Relaxed structures from a DFT study of Ti at the Σ13 (510)[001] symmetric tilt grain boundary in fcc Al

They can include metastable forms and reference structures, such as a clean host or a free molecule. Learned potentials proposed many of the starting structures, and made any amorphous part.

A bicrystal and its third vector (Al203Ti), relaxed in r2SCAN:
204
Lattice="11.984 0 0 0 10.1844 -0.0062 -0.0001 -0.0167 27.5652" pbc="T T T"
Al 0.993 0.709 0.147
Al 4.986 0.706 0.147
Al 8.984 0.706 0.147
Al 0.993 6.834 0.109
Al 4.989 6.835 0.109
Al 8.98 6.835 0.109
Al 2.988 8.909 0.146
Al 6.985 8.906 0.146
Al 10.981 8.909 0.146
Al 2.994 4.816 0.563
Al 6.985 4.815 0.579
Al 10.975 4.816 0.563
Al 0.993 2.986 1.509
Al 4.987 2.984 1.511
Al 8.982 2.984 1.511
Al 2.989 0.992 1.917
Al 6.985 0.992 1.914
Al 10.981 0.992 1.917
Al 0.993 9.092 2.157
Al 4.989 9.088 2.157
Al 8.98 9.088 2.157
Al 2.992 7.16 2.328
Al 6.985 7.162 2.336
Al 10.977 7.16 2.328
Al 0.993 5.34 2.774
Al 4.985 5.335 2.778
Al 8.984 5.335 2.778
Al 2.991 3.388 3.327
Al 6.985 3.389 3.329
Al 10.978 3.388 3.327
Al 0.993 1.35 3.801
Al 4.99 1.35 3.805
Al 8.979 1.35 3.805
Al 2.993 9.53 4.118
Al 6.985 9.528 4.121
Al 10.977 9.53 4.118
Al 0.993 7.584 4.451
Al 4.986 7.584 4.455
Al 8.984 7.584 4.455
Al 2.991 5.683 4.842
Al 6.985 5.687 4.838
Al 10.979 5.683 4.842
Al 0.993 3.74 5.277
Al 4.99 3.744 5.281
Al 8.979 3.744 5.281
Al 2.992 1.761 5.701
Al 6.985 1.758 5.705
Al 10.977 1.761 5.701
Al 0.993 9.951 6.075
Al 4.99 9.952 6.085
Al 8.98 9.952 6.086
Al 2.992 7.983 6.451
Al 6.985 7.985 6.452
Al 10.977 7.983 6.451
Al 0.993 6.034 6.855
Al 4.989 6.037 6.856
Al 8.98 6.037 6.856
Al 2.992 4.099 7.252
Al 6.985 4.099 7.255
Al 10.978 4.1 7.252
Al 0.993 2.149 7.647
Al 4.987 2.15 7.664
Al 8.982 2.15 7.664
Al 2.993 0.171 8.021
Al 6.985 0.177 8.036
Al 10.977 0.171 8.021
Al 0.993 8.366 8.4
Al 4.99 8.372 8.414
Al 8.979 8.372 8.414
Al 2.987 6.395 8.834
Al 6.985 6.394 8.837
Al 10.982 6.395 8.834
Al 0.993 4.457 9.286
Al 4.973 4.455 9.299
Al 8.996 4.455 9.3
Al 2.98 2.541 9.642
Al 10.989 2.541 9.642
Al 6.985 2.555 9.641
Al 0.993 0.589 9.965
Al 4.986 0.602 9.991
Al 8.983 0.603 9.991
Al 2.984 8.786 10.323
Al 6.985 8.781 10.325
Al 10.985 8.786 10.323
Al 0.993 6.767 10.795
Al 4.978 6.762 10.798
Al 8.991 6.762 10.798
Al 2.972 4.809 11.326
Al 6.984 4.815 11.318
Al 10.997 4.81 11.327
Al 0.993 2.967 11.793
Al 4.982 3.005 11.799
Al 8.987 3.005 11.8
Al 2.984 1.055 11.943
Al 6.985 1.053 11.923
Al 10.985 1.055 11.943
Al 0.993 9.143 12.191
Al 4.986 9.141 12.202
Al 8.983 9.141 12.202
Al 2.989 7.085 12.673
Al 6.984 7.094 12.663
Al 10.981 7.085 12.673
Ti 0.993 1.155 13.927
Al 5.01 1.26 13.933
Al 8.959 1.26 13.933
Al 2.936 3.269 13.908
Al 6.984 3.339 13.911
Al 11.034 3.269 13.908
Al 3.002 9.482 13.934
Al 6.984 9.477 13.932
Al 10.968 9.482 13.934
Al 4.944 5.329 14.237
Al 9.024 5.328 14.231
Al 0.992 5.403 14.297
Al 3.005 7.194 15.285
Al 6.985 7.179 15.266
Al 10.963 7.193 15.285
Al 0.992 9.198 15.703
Al 4.989 9.193 15.69
Al 8.98 9.193 15.69
Al 2.977 1.087 15.919
Al 6.985 1.079 15.946
Al 10.992 1.087 15.919
Al 0.993 2.991 16.059
Al 4.982 3.008 16.089
Al 8.987 3.009 16.088
Al 2.975 4.834 16.518
Al 6.985 4.835 16.521
Al 10.993 4.834 16.518
Al 0.992 6.796 17.086
Al 4.988 6.787 17.089
Al 8.981 6.787 17.089
Al 2.983 8.829 17.576
Al 6.985 8.822 17.573
Al 10.986 8.829 17.576
Al 0.992 0.632 17.918
Al 4.984 0.639 17.894
Al 8.985 0.639 17.894
Al 2.979 2.578 18.215
Al 6.985 2.589 18.223
Al 10.99 2.579 18.215
Al 0.993 4.488 18.593
Al 4.975 4.483 18.584
Al 8.994 4.483 18.584
Al 2.988 6.43 19.035
Al 6.985 6.426 19.041
Al 10.981 6.43 19.035
Al 0.992 8.407 19.482
Al 4.991 8.411 19.469
Al 8.978 8.411 19.469
Al 2.992 0.215 19.868
Al 6.984 0.217 19.85
Al 10.977 0.216 19.868
Al 0.993 2.185 20.231
Al 4.987 2.185 20.217
Al 8.982 2.185 20.217
Al 2.992 4.135 20.614
Al 6.985 4.13 20.613
Al 10.977 4.135 20.614
Al 0.993 6.068 21.007
Al 4.988 6.069 21.01
Al 8.981 6.069 21.01
Al 2.992 8.018 21.424
Al 6.984 8.02 21.423
Al 10.977 8.018 21.424
Al 0.993 9.996 21.814
Al 4.99 9.995 21.802
Al 8.979 9.995 21.802
Al 2.992 1.799 22.187
Al 6.985 1.792 22.185
Al 10.977 1.799 22.187
Al 0.993 3.769 22.594
Al 4.99 3.771 22.592
Al 8.979 3.771 22.592
Al 2.99 5.707 23.034
Al 6.985 5.711 23.039
Al 10.979 5.707 23.034
Al 0.993 7.618 23.399
Al 4.985 7.619 23.396
Al 8.984 7.619 23.396
Al 2.992 9.571 23.764
Al 6.985 9.569 23.762
Al 10.977 9.571 23.764
Al 0.993 1.394 24.106
Al 4.99 1.393 24.103
Al 8.979 1.393 24.103
Al 2.991 3.413 24.568
Al 6.985 3.413 24.566
Al 10.978 3.413 24.568
Al 0.992 5.357 25.062
Al 4.985 5.351 25.059
Al 8.984 5.351 25.059
Al 2.993 7.166 25.533
Al 6.985 7.166 25.529
Al 10.976 7.166 25.533
Al 0.993 9.116 25.699
Al 4.99 9.114 25.697
Al 8.979 9.114 25.697
Al 2.989 1.049 25.982
Al 6.985 1.049 25.983
Al 10.98 1.049 25.982
Al 0.993 3.099 26.461
Al 4.989 3.099 26.462
Al 8.98 3.099 26.462

A bicrystal and its third vector (Al67Ti), relaxed in r2SCAN:
68
Lattice="3.9947 0 0 0 10.1844 -0.0076 0.0001 -0.0205 27.5441" pbc="T T T"
Al 0.997 6.852 0.125
Al 0.997 0.711 0.156
Al 2.995 8.914 0.158
Al 2.995 4.85 0.552
Al 0.997 3.005 1.51
Al 2.995 1.006 1.92
Al 0.997 9.106 2.163
Al 2.995 7.174 2.342
Al 0.997 5.348 2.776
Al 2.995 3.396 3.333
Al 0.997 1.36 3.802
Al 2.995 9.54 4.121
Al 0.997 7.585 4.461
Al 2.995 5.688 4.85
Al 0.997 3.75 5.283
Al 2.995 1.772 5.7
Al 0.997 9.959 6.072
Al 2.995 7.989 6.451
Al 0.997 6.038 6.863
Al 2.995 4.111 7.27
Al 0.997 2.166 7.65
Al 2.995 0.188 8.001
Al 0.997 8.375 8.393
Al 2.995 6.406 8.848
Al 0.997 4.46 9.327
Al 2.995 2.554 9.662
Al 0.997 0.603 9.944
Al 2.995 8.818 10.296
Al 0.997 6.784 10.8
Al 2.995 4.818 11.408
Al 0.997 2.986 11.837
Al 2.995 1.068 11.941
Al 0.997 9.193 12.168
Al 2.995 7.164 12.614
Al 0.998 5.341 13.81
Ti 0.998 1.155 13.941
Al 2.995 3.237 13.944
Al 2.995 9.46 13.939
Al 2.995 7.128 15.228
Al 0.998 9.179 15.701
Al 2.995 1.063 15.937
Al 0.998 2.989 16.035
Al 2.995 4.815 16.479
Al 0.998 6.779 17.066
Al 2.995 8.805 17.568
Al 0.997 0.591 17.927
Al 2.995 2.54 18.22
Al 0.998 4.45 18.54
Al 2.995 6.396 19.025
Al 0.998 8.367 19.476
Al 2.995 0.172 19.872
Al 0.998 2.153 20.225
Al 2.995 4.101 20.604
Al 0.998 6.029 20.999
Al 2.995 7.981 21.42
Al 0.998 9.958 21.806
Al 2.995 1.76 22.18
Al 0.998 3.738 22.579
Al 2.995 5.678 23.026
Al 0.998 7.585 23.391
Al 2.995 9.539 23.757
Al 0.998 1.359 24.095
Al 2.995 3.382 24.547
Al 0.998 5.331 25.055
Al 2.995 7.138 25.54
Al 0.998 9.092 25.692
Al 2.995 1.021 25.967
Al 0.998 3.074 26.439
